MN12-SX gives tetragonal AlPS4 [I-4] a calculated bandgap of 3.70 eV.

LDA predicts that orthorhombic TiO2 [Ibam] has a calculated bandgap of 3.42 eV. When TiO2 (phase not stated) is measured, the band gap is 3.1 eV (approximate).

HISS predicts that monoclinic Sn2MnTe4 [C2/m] (remark: doubtful: it relaxed to a cell whose proportions differ from the given one's by over 8%) has a calculated bandgap of 0.72 eV.

r2SCAN gives tetragonal ordered Mg0.25Cd0.5Hg0.25Se [I-42m] ((001)-plane biaxial strain: +1.2%) a calculated bandgap of 1.05 eV.